Computed values

formula  symmetry  theory  magnetic moment [μB/atom]
Ta5C3N3  No. 12  PBEsol  0.00
B2AsP  No. 115  r2SCAN  0.00